Simulation summary

H2Na2O (P21/m, monoclinic) by HSE06 hybrid DFT → calculated energy band gap 4.66 eV
BaO8Tl4V2 (I41/a, tetragonal) by G0W0 with spin-orbit coupling → calculated energy band gap 4.07 eV
GeI4In2 (Pbam, orthorhombic) by HSE06 hybrid DFT → calculated energy band gap 2.10 eV
CdLi5O3 (P21/m, monoclinic) by HSE06 hybrid DFT → calculated energy band gap 1.53 eV